Q: What does HSE06 on r²SCAN geometries give for an H atom (of a hydroxyl; nearest O at 0.979 and 2.00 Å; its O has Ga at 1.94 Å (which has 4 O), Zn at 2.08 Å (4 O), In at 2.46 Å (5 O)) at interstitial H (charge -1; as a hydroxyl; nearest metals Ga at 2.4 Å, In at 2.4 Å, Zn at 2.4 Å, In at 2.7 Å and Ga at 3.4 Å) in non-crystalline InGaZnO4 formed by cooling at 3 kelvin per picosecond (remark: such values missed their lab check, which had only other elements; a learned potential made the glass; metals trap two of the electrons, and in HSE06 such forms are almost never as stable as charge +1; includes a lasting rearrangement of the glass)?
A: The nuclear quadrupole coupling constant C_Q of ²H is 0.257 MHz and the η (EFG) is 0.01.